Calculated properties

Task: estimate the GGA-PBEsol result for orthorhombic TiWAl4 (Amm2).
Answer: volume 15.2 Å³/atom